Calculated properties

- BeCr3O6 in P2_1: r2SCAN+U total magnetic moment per atom 0.8 μ_B/atom
- MnCrO5 in C2/c: a learned potential, which relaxed it where DFT didn't volume of the structure optimised with an ML potential alone 11.87 A^3/atom, formation energy of the structure optimised solely with a machine-learnt potential -1.524 eV/atom, energy above hull after MLIP-only relaxation 125 meV/atom
- LiCu3Cl4 in C2: HSE06 calculated E_gap 3.4 eV
- vesignieite BaCu3V2O8(OH)2 in C2/m: HSE06 calculated E_gap 3.5 eV